Ti_4 on single-layer MoSe2 (energetically preferred 3D or upright adsorption geometry) was studied in r2SCAN+rVV10, where its closest Ti···Ti contact within the cluster equals 2.56 angstrom, its shortest distance to a surface Se atom equals 2.40 angstrom, its Q_Bader of the cluster equals 2.39 e, its Σm_Hirshfeld over the cluster atoms (spin only) equals 2.1 μ_B and its E_adh, frozen free-cluster reference (positive = bound) equals 5.47 eV.